DFT results

Ga<sub>2</sub>SnTe in I-42d; r²SCAN, from the elastic constants; longitudinal sound speed of a polycrystal 3.85 km/s; shear sound speed of a polycrystal 2.22 km/s; Debye temperature from the elastic constants 235 K
NaNb<sub>3</sub>O<sub>8</sub> in Pmmn; HSE06; theoretical band gap 4.14 eV
Zr<sub>5</sub>As<sub>2</sub>Te<sub>4</sub> in R-3m; r²SCAN+D4; formation energy -1.16 eV/atom
Be<sub>2</sub>GeSiP<sub>4</sub>(110) surface in I-4; r2SCAN; surface energy 1.17 J/m2
Os<sub>2</sub>NbGa(110) surface in Fm-3m; r2SCAN; surface energy 2.60 J/m2
Sc<sub>2</sub>Ni<sub>2</sub>In in P4/mbm; PBEsol; logarithmic mean energy of the phonons that couple 16.2 meV; product of λ and the phonons' mean square energy 103 meV²
CaAl2O4 in Fd-3m; r2SCAN; lattice thermal conductivity in its best direction at 300 K by the Boltzmann equation in r2SCAN 7.70 W/(m K)
Pd<sub>2</sub>AsTe in P2<sub>1</sub>/c; r2SCAN; root-mean-square Fermi velocity 4.03 10⁵ m/s; plasma frequency along a 3.33 eV; plasma frequency along b 3.00 eV; plasma frequency along c 3.22 eV